## TaTiCrO6 (space group P42nm)
r2SCAN+U results
largest atomic moment: 2.42 μB
magnetisation: 0.00 T
lead of parallel spins over the best other order: -3 meV per magnetic atom

## CuSrLiGeSe4 (space group I-4)
HSEsol results
calculated least direct gap: 1.53 eV
calculated band gap with spin-orbit coupling: 1.53 eV
density: 4.89 g/cm³
energy above competing phases: 18 meV/atom